Calculated properties

r2SCAN+rVV10 run on β-Si3N4(0001) covered with OH (6.0 nm⁻²) and NH (6.0 nm⁻²), band of the rock of CH3 bonded to Si (mixed with the antisymmetric Si-C stretch of CH3 bonded to Si; the 2nd highest in wavenumber of 3 such; 2 modes per cell) at the reacting site after the step O-H* + SiMe3(NMe2) → O-SiMe3* + HNMe2, cell area 1.5 nm² (remark: not checked against measurements; the product may have lower forms) finished: I_IR per cell (E ⊥ surface) = 0.3 km/mol
r2SCAN+rVV10 run on fluorinated m-HfO2(-111) with 18.3 F/nm², top Hf atom (originally bonded to 6 F; already out on the surface, 6.3 Å from its lattice site) carrying 2 HCOO (the surface has 2 F fewer), rebuilt surface structure, A_cell = 1.31 nm² (remark: includes a rearrangement of the surface; the surface has many rebuilt forms, and lower ones may exist; the surface is metastable, as it has a lower form) finished: Bader atomic charge of Hf = 2.86 e, total net charge on the ligands (Bader) = -1.30 e, Δz of the Hf atom (positive outward) = -1.29 angstrom, d_min(Hf–surface) = 2.14 angstrom, number of unbroken bonds between the Hf atom and the surface = 4
optB88-vdW//rev-vdW-DF2 run on the reaction AlClF2* → AlClF* + F* on Al-terminated D023-ZrAl3(110) (remark: this method puts whole depositions too far uphill) finished: ΔE_rxn (species adsorbed separately) = 0.30 eV
DFT (PBEsol) run on rock salt AlN with Ga on 12.5% of the cation sites and Y on 12.5% of the cation sites, stress-free, one quasi-random Al36Ga6Y6N48 cell (remark: the same calculation in r2SCAN+rVV10 missed its lab check) finished: total energy relative to the wurtzite structure = 298.9 meV per formula unit
r2SCAN+rVV10 run on slab model of the orthorhombic Pca21 HfO2 (011) surface (free-standing, 8 cation layers), polar c axis, 3 O replaced with F (2 F per O) on each face of a 37 Å² surface cell (remark: not checked against measurements; includes the effect of the field from its faces' net charge; the bare film is only metastable) finished: ΔE_rxn per O exchanged for 2 F (clean-slab reference, HF consumed, H2O formed, negative if favored) = -2.191 eV
r2SCAN meta-GGA run on amorphous Ga-Zn-O with Ga:Zn = 1:5, O atom (bonded to 1 Ga and 2 Zn at 1.84 to 1.96 Å) (the lower in coupling of 2 such), sample 4, generated by quenching, no defect introduced (remark: such values missed their lab check; a learned potential made the glass) finished: ¹⁷O NMR quadrupolar coupling parameter C_Q = 2.65 MHz, electric-field-gradient (EFG) asymmetry η = 0.24
harmonic transition-state theory on optB88-vdW//rev-vdW-DF2 run on the reaction CH3CH(CH3)OH* → CH3CH(CH2)OH* + H* on Rh(111) precovered with 9.9 F per nm², 1.01 nm² cell (remark: the same calculation in rev-vdW-DF2 missed its lab check on clean surfaces' barriers; may be too fast, as any rise to the separated fragments isn't counted) finished: decadic logarithm of the forward rate coefficient in s⁻¹ at 200 °C = 4.4, decadic logarithm of the forward rate coefficient in s⁻¹ at 300 °C = 5.9, decadic logarithm of the forward rate coefficient in s⁻¹ at 400 °C = 6.9
DFT (PBEsol) run on BaZrO3 (perovskite, 8 f.u. cell, 2 Hf in place of Zr), one quasi-random cell, stress-free, space group Cmcm (remark: not checked against measurements; its symmetry isn't settled) finished: lowest Γ-point optical phonon frequency (40-atom cell, no LO-TO splitting) = 23 1/cm, frequency of the highest zone-center optical mode (40 atoms per cell, no LO/TO splitting) = 797 1/cm
HSE06 hybrid DFT run on zincblende SiGe, Ta at the Si position, an ordered alloy, charge -1, spin 1, about Td symmetry, nucleus: Si with 4 Ge at 2.40 Å, 6.8 Å from the atom with the most spin, mean of 12 alike (remark: the isotropic part lacks core polarization) finished: smallest-magnitude principal value of the ²⁹Si hyperfine tensor = -0.81 MHz, intermediate-magnitude principal value of the ²⁹Si hyperfine tensor = -0.82 MHz, largest-magnitude principal value of the ²⁹Si hyperfine tensor = -0.95 MHz
LAK ΔSCF on r2SCAN geometries run on amorphous In-Ga-O with In:Ga = 1:1, Ga atom (with a share of the trapped electrons; neighbours O at 1.82, 1.99, 2.01 and 2.09 Å; nearest metal Ga at 2.40 Å; 2.59 Å from the defect) at interstitial H (charge -1; as a hydroxyl; nearest metals Ga at 2.6 Å, In at 2.6 Å, In at 2.6 Å, Ga at 3.1 Å and In at 3.2 Å) (remark: not checked against measurements; a learned potential made the glass; it may ionize in a larger cell; metals trap two of the electrons, and in HSE06 such forms are almost never as stable as charge +1; includes a lasting rearrangement of the glass; without the cell's charged background, about 0.2 eV higher per unit of positive charge) finished: ΔE_B(Ga 2p) with respect to the pristine-film Ga average = -0.89 eV
r2SCAN ΔSCF on r2SCAN+rVV10 geometries run on hydroxylated m-ZrO2(-111) at a bridging OH coverage of 4.5 nm⁻², C atom (in C5H7O2; bonded to O and 2 C; one of 2 alike) of reacted acetylacetone (enol) (split into C5H7O2 (on Zr) and H (on O)), coverage = 0.75/nm2 (remark: not checked against measurements; other products may be lower; less sure, as electrons probably drifted into a level that the hole pulls down) finished: core-level C 1s binding-energy shift relative to C bonded to O and 2 C in gaseous Hacac, C-O 1.25 Å, C-C 1.43 to 1.50 Å = -1.15 eV, final-state (screening) part of the C 1s shift (relative to C bonded to O and 2 C in gaseous Hacac, C-O 1.25 Å, C-C 1.43 to 1.50 Å) = -1.45 eV
a mean-field microkinetic model on rev-vdW-DF2 (worse than guessing on published processes) run on thermal ALD of NiAl on Al-terminated NiAl(100) from Ni(tmeda)Cl2, then Al(N(CH3)2)3, then H2, doses: 10 Pa for 2 s then 100 Pa for 10 s then 100 Pa for 10 s, with 5 s purges, tmeda: tetramethylethylenediamine (remark: this model missed its lab check; growth from the precursor alone may be false; the precursor already loosens a ligand as it lands; the model has no sink for the precursor's carbon, so any that stays limits growth; saturation is unsure, as dense layers rebuild the surface; by-products leave only because the model's crowding weakens their binding; self-limited growth, off the film's composition, with solid C favoured; the amount may depend on the film's assumed reach) finished: net Al atom uptake per ALD cycle at 300 °C = 44 atoms/nm², net Ni atom uptake per ALD cycle at 300 °C = 18 atoms/nm²